Simulation summary

Calculations on a sheet of PtV2S6 [C2/m] (2 layers) with DFT (LDA) yield a work function Φ of 5.7 eV.
Calculations on a nanosheet of Zr₃Se₄Te₂ [C2/m] (2 ML) with rVV10 yield a work function Φ of 5.2 eV.
Calculations on the PtPdCu₂(110) surface [Fm3̄m] (8.4 Å slab) with DFT-PBEsol yield a work function Φ of 5.3 eV.
With DFT-PBEsol, we obtain for a (110)-oriented film of YAu₂In (thickness t ≈ 7 Å) a work function Φ of 3.9 eV.
Calculations on a (100) film of ZrNb2C2 (about 10 Å thick (on the ordered crystal's own axes)) with DFT (r2SCAN) yield a work function Φ of 3.4 eV.
With DFT-PBEsol, we obtain for the (100) surface of Hf2In5 [P4/mbm] (10.2 Å film) a work function Φ of 3.8 eV.
With DFT (r2SCAN), we obtain for the CoPd₄Ni₃(112̄0) surface [P3m1] (6.6 Å slab) a work function Φ of 4.5 eV.
With hybrid DFT (HSE06), we obtain for the V₃B₂(101) surface [P4/mbm] (6.6 Å slab) a work function Φ of 3.8 eV.
Calculations on a (110)-oriented film of ScAuAg (~7 Å thick, outermost Ag replaced by Cd) with DFT-PBEsol yield a work function Φ of 4.3 eV.
With DFT (LDA), we obtain for the CrGe₂(001) surface [Pnma] (4.1 Å slab) a work function Φ of 4.3 eV.
With hybrid DFT (HSE06), we obtain for the MgMnCu₂S₄(100) surface [I4̄2m] (13.3 Å slab) a work function Φ of 5.7 eV.
Calculations on the Pt₅PdZn₄(101) surface [P4/mmm] (11.1 Å slab) with hybrid DFT (HSE06) yield a work function Φ of 4.4 eV.